Calculated properties

Formula  Case  Method  Remark  Quadrupole coupling C_Q of ⁶⁷Zn [MHz]
amorphous InGaZnO4 of low density (5.24 g/cm³)  Zn atom (bonded to 4 O at 1.93 to 2.03 Å), defect-free, quenched sample 8  LAK on r2SCAN geometries  such values missed their lab check; a learned potential made the glass  16.4